With CCSD(T)//ωB97X-D3(BJ), we obtain for the gas-phase dissociative electron attachment e⁻ + TiH(NHMe)3 → TiH(NHMe)2⁻ + NHMe (remark: not checked against measurements; a large triples correction) a thermochemical threshold at 0 K of 3.74 eV.